First-principles data

Formula	Symmetry	System	experiment	Theory	Remark	Result
Hf₄Zr₂TiIrSi₈	Pm, #6	-	-	optB88-vdW	-	electronic DOS in a window of about ±0.4 eV centered on the Fermi energy 0.410 states/eV per atom
gamma-Li₃BN₂	-	neutral boron-site vacancy (V_B), simulation box of 24 atoms	-	DFT (r2SCAN)	-	net magnetic moment of the simulation cell (spin only) 1 μ_B; maximum atom-resolved spin moment 0.347 μ_B
HfTiMoN3	Pm	-	-	MACE-MPA-0 (machine-learned potential)	-	mean atomic volume 10.7 A^3/atom
CrIrCoPb	F-43m, #216	(110) slab, 4.5 Å thin film	-	DFT (PBE)	doubtful: the run may have ended in a false, metastable or unconverged electronic or spin state	net magnetization 0.19 μB/atom
ZnO	F-43m	(110) surface, 8.0 Å film	-	MACE-MPA-0 (machine-learned potential)	-	surface formation energy 0.95 J/m^2
PtPd2Bi3	R-3c	-	-	PET-OMAD-S (machine-learned potential)	-	lowest Γ-point phonon frequency excluding acoustic modes (imaginary reported as negative) 51.91 cm^-1
Ni₂Al₅	P6₃/mmc, #194	cobalt incorporated on the nickel sublattice (Co_Ni) (9-fold site), on 1 of 8 sublattice sites	-	DFT (PBEsol)	-	electronic DOS in a window of about ±0.4 eV centered on the Fermi energy 0.358 states/eV per atom
SnSb2Te4	R-3m	sheet, 2 layers	-	DFT (r2SCAN)	-	IP 4.69 eV
Na₅LiC₆	Imm2, #44	-	-	DFT (r2SCAN)	-	ρ_calc 1.608 g/cm^3; mean nearest-neighbour distance 1.896 angstrom; length of lattice vector a 5.322 angstrom; cell length b 12.15 angstrom; unit-cell edge length c 6.192 angstrom; avg. distance from Li to its 7 NNs 2.596 angstrom
Sr₂RuNbO₆	I4/m, #87	neutral strontium-site vacancy (V_Sr), simulation box of 30 atoms	-	DFT (PBEsol)	-	mean outward relaxation of the nearest neighbours around the defect 0.038 angstrom; maximum host-atom displacement Δr_max 0.262 angstrom
α-PbO	P4/nmm	sheet, 2 layers	bulk PbO (α-PbO litharge, tetragonal, P4/nmm): band gap 1.92 eV	DFT (LDA)	-	computed energy gap 1.97 eV
Mg3Cd3S3TeSe2	P31m	-	-	DFT (PBE)	-	hole eff. mass (directional harmonic avg.) 0.469 m_e; arithmetic mean of the Voigt and Reuss shear moduli 15.58 GPa; polycrystalline Young's modulus (Hill) 42.10 GPa; highest zone-center phonon frequency of the computed cell 324.7 cm^-1; ΔE_mix vs. P3m1 MgCdSTe and P3m1 MgCdSSe -1.492 meV per atom
Cs3K3ZnSe4	P63mc	-	-	DFT (PBE)	-	effective mass of electrons 0.30 m_e
1T-HfSe₂	P-3m1, #164	free-standing 2D crystal, 1-layer	-	PBE+D3(BJ)	-	IP 5.48 eV
TiSi₃O₈	Cmmm, #65	neutral oxygen-site vacancy (V_O) (site 2 of 3), simulation box of 24 atoms	-	PBE0	-	computed E_gap (HOMO-LUMO) 2.786 eV
Zr₂VN₃	P-3m1, #164	(10-10) slab, 8.1 Å thin film	-	DFT (PBEsol)	doubtful	electronic DOS in a window of about ±0.2 eV centered on the Fermi energy 0.511 states/eV per atom